First-principles data

Cd2SnGeO6 [R3]
functional: LDA
mean atomic volume: 11.9 Å³ per atom

LaSc2S4Cl [P4/mmm]
functional: r²SCAN
mean atomic volume: 28.7 Å³ per atom

BaZr2O5 [C2/m]
functional: GGA-PBEsol
mean atomic volume: 15.1 Å³ per atom

Cu2PbPAs [P4mm]
functional: PET-OMat-S (machine-learned potential)
mean atomic volume: 21.2 Å³ per atom